We ran rVV10 on C4H8N2O2Te (P-1) and found that its mh* (harmonic average over directions) is 2.113 m0. When RuCuAl4 (P4/mmm, #123) (+2.25% biaxial strain in the (001) plane) is calculated with MS2, the mean density of states in a window of roughly ±0.2 eV centred on EF is 0.438 states/eV per atom. When InGa3N4 (R3m, #160) (on the lattice of InAl3N4) is calculated with DFT-r2SCAN, the C33 is 445.4 GPa, the C44 is 68.28 GPa, the Poisson's ratio (Voigt–Reuss–Hill average) is 0.334, the longitudinal acoustic velocity (polycrystalline average) is 7.168 km s⁻¹, the polycrystalline transverse sound velocity is 3.578 km s⁻¹ and the Debye temperature from elastic constants is 527.4 K. We ran DFT-r2SCAN on Ti4NbCo5 (P4/mmm, #123) (at 12 GPa) (remark: doubtful) and found that its net magnetic moment μ is 0.41 Bohr magnetons per atom. When Au4Ag2Cd3 (C2/m, #12) is calculated with DFT-r2SCAN, the bulk modulus B is 100 GPa. When Mg4Ag4Bi3Sb (I4mm, #107) is calculated with HISS, the mean density of states in a window of roughly ±0.4 eV centred on EF is 0.129 states/eV per atom. We ran MACE-MPA-0 (machine-learned potential) on CaPbHfNbO6 (P4/nmm, #129) (remark: without LO-TO splitting) and found that its highest phonon wavenumber at q = 0 (without LO–TO splitting) is 766 cm-1. When In3GaAs3Bi (P4/mmm, #123) is calculated with BEEF-vdW (remark: doubtful), the optical constant k at λ = 589 nm is 5.343.